First-principles data

crystal  space group  system  functional  remark  result
rock-salt TiN  Fm-3m  C substituting for N, 1 in 16  DFT-LDA  doubtful: it includes the strain energy of another functional's geometry  substitution energy 2.37 eV
MoTaN$_2$  P6$_3$/mmc  -  PET-OMat-S (machine-learned potential)  -  bulk modulus 356 GPa